Simulation summary

* CrMnSb₂O₈ [Cmmm]: r2SCAN a 6.425 angstrom, cell parameter along the b axis 6.749 angstrom, c-axis lattice parameter 6.096 angstrom, calculated density 6.011 g cm⁻³, average nearest-neighbor distance 1.974 angstrom